Calculated properties

The 197Au Mössbauer spectrum of Y2Au2Bi (space group P4/mbm) was studied in r²SCAN+rVV10, where its quadrupole splitting ΔE$_Q$ of Au equals 1.30 mm/s, its principal component of the electric field gradient at the gold site equals 11.3 ×10²¹ V/m² and its EFG asymmetry parameter η at the Au site equals 0.70.
193Ir Mössbauer spectroscopy of Ag$_2$HgIrF$_8$ (space group P2/m, #10) was studied in r2SCAN meta-GGA, where its quadrupole splitting ΔE$_Q$ of Ir equals -6.40 mm/s, its principal component of the electric field gradient at the iridium site equals -41.0 ×10²¹ V/m² and its EFG asymmetry parameter η at the Ir site equals 0.28.
Within r²SCAN+rVV10 with HSE06 band edges, a Fe$_{Te}$ center in Bi$_6$TeO$_{12}$ (space group R$\bar{3}$, #148) (in the growth that favours it most) (remark: further charges may be stable) is found to have a defect formation energy of the -4 charge state for E$_F$ at the valence band edge of 10.11 eV and a defect formation energy of the -5 charge state for E$_F$ at the valence band edge of 12.01 eV.
Within r2SCAN meta-GGA, ZrTaN (space group P4/nmm, #129) is found to have a hyperbolic bandwidth of 0.00 eV.
Within HSE06 hybrid DFT, a Cu$_{i}$ center in enargite Cu$_3$AsS$_4$ is found to have a trap level E$_t$ − E$_v$ (-/+) of 0.77 eV and a trap depth E$_c$ − E$_t$ (-/+) of 0.17 eV.
Y2Ir4GaSn3 (space group P-4m2) was studied in r2SCAN meta-GGA, where its shear modulus μ equals 13.9 GPa, its Young's modulus of elasticity equals 40.5 GPa and its universal elastic anisotropy index equals 4.3.
Within r2SCAN meta-GGA, chalcopyrite NaPN2 (space group I-42d) (remark: signs depend on the cell's orientation) is found to have a linear EO (Pockels) coefficient r$_{63}$ of -0.49 pm/V.
Ge on Al's site in ZnAl2GeN4 (space group I-42m) (in equilibrium with the phases into which the crystal would decompose) was studied in r²SCAN with HSE06 band edges, where its formation energy with the Fermi level at midgap equals 0.01 eV.
197Au Mössbauer spectroscopy of La$_3$IrAu (space group Pnma, #62) was studied in r2SCAN meta-GGA, where its quadrupole splitting ΔE$_Q$ of Au equals -2.31 mm/s, its principal component of the electric field gradient at the gold site equals -20.6 ×10²¹ V/m² and its EFG asymmetry parameter η at the Au site equals 0.59.
HIO3 (space group P212121) was studied in r²SCAN+rVV10, where its root-mean-square displacement of H along one axis at 298 K equals 0.169 Å, its root-mean-square displacement of I along one axis at 298 K equals 0.091 Å and its root-mean-square displacement of O along one axis at 298 K equals 0.116 Å.
SrAu$_4$ZnIn (space group I$\bar{4}$m2, #119) was studied in r2SCAN meta-GGA, where its principal component of the electric field gradient at the gold site equals 12.0 ×10²¹ V/m² and its EFG asymmetry parameter η at the Au site equals 0.07.
Within r²SCAN+U, HgCrF$_6$ (space group P$\bar{1}$, #2) is found to have an electron band mass of 22.00 mₑ.
Within r2SCAN meta-GGA, Ba$_3$LaO$_4$ (space group Pmn2$_1$, #31) is found to have an average volume per atom of 24.2 Å³ per atom.
Within r2SCAN meta-GGA, the 193Ir Mössbauer spectrum of MgIrSi2 (space group Cmcm) is found to have a quadrupole splitting ΔE$_Q$ of Ir of -1.80 mm/s, a principal component of the electric field gradient at the iridium site of -11.6 ×10²¹ V/m² and an EFG asymmetry parameter η at the Ir site of 0.08.
Sm$_3$MnGaS$_7$ (space group P6$_3$, #173) was studied in r2SCAN meta-GGA, where its MFA critical temperature neglecting the 4f magnetic moments equals 342 K, its spin-wave bandwidth equals 35 meV and its highest magnon speed equals 17 km/s.
Within r²SCAN+rVV10, RbAu$_2$SbSe$_4$ (space group I222, #23) is found to have a principal component of the electric field gradient at the gold site of -42.3 ×10²¹ V/m² and an EFG asymmetry parameter η at the Au site of 0.23.
Ni$_2$Pd$_3$ (space group C2/c, #15) was studied in r2SCAN meta-GGA, where its mean Bader effective charge Q$_B$ of Ni equals 0.30 e and its mean Bader effective charge Q$_B$ of Pd equals -0.20 e.
Within r2SCAN meta-GGA, Tb$_3$Os (space group Pnma, #62) is found to have a principal component of the electric field gradient at the osmium site of 14.2 ×10²¹ V/m², an EFG asymmetry parameter η at the Os site of 0.02, an absolute value of the nuclear quadrupole coupling constant of osmium of 296 MHz and a highest nuclear quadrupole resonance frequency of osmium of 148 MHz.
A Sn$_{Bi}$ center in tetragonal zircon bismuth vanadium tetraoxide (space group I4$_1$/amd, #141) was studied in r²SCAN with HSE06 band edges, where its classical hole capture barrier (q = -1) equals 0.47 eV.
A Se$_{i}$ center in Mg$_2$SeS (space group R$\bar{3}$m, #166) (in the growth that favours it most) was studied in r²SCAN with HSE06 band edges (remark: further charges may be stable), where its formation energy with the Fermi level at midgap equals 2.08 eV.
Conduction electrons in double perovskite La$_2$MgSnO$_6$ was studied in r²SCAN + spin-orbit coupling, where its Seebeck coefficient at 300 K and a carrier concentration of 1e+21 cm⁻³ equals -7 uV/K.
Mn on Sn's site in Ag2ZnSnS4 (space group I-4) (in the growth that favours it most) was studied in r²SCAN with HSE06 band edges (remark: further charges may be stable), where its defect formation energy of the +1 charge state for E$_F$ at the valence band edge equals 0.56 eV and its defect formation energy of the 0 charge state for E$_F$ at the valence band edge equals 0.93 eV.
YCrIrO6 (space group P-31c) was studied in r²SCAN+U, where its principal component of the electric field gradient at the iridium site equals 6.20 ×10²¹ V/m², its EFG asymmetry parameter η at the Ir site equals 0.00, its absolute value of the nuclear quadrupole coupling constant of iridium equals 122 MHz and its highest nuclear quadrupole resonance frequency of iridium equals 61.2 MHz.
Within HSE06 hybrid DFT, P on C's site next to P on C's site in C (space group Fd-3m) (remark: P_C–P_C(0) is lower with its parts further apart) is found to have a spin magnetic moment in the 0 charge state of 0 μ_B.